Calculated properties

Within r2SCAN+rVV10, bis(cyclopentadienyl)dimethylhafnium adsorbed on bare Co(0001) slab (0.84 nm² cell) is found to have a shortest C–Co distance between the molecule and the surface (C in the molecule, Co in the surface) of 2.22 Å, a maximum fractional increase in the molecule's Hf-C bond length upon adsorption of 6 % and a net Bader charge on the adsorbed molecule of 0.06 e.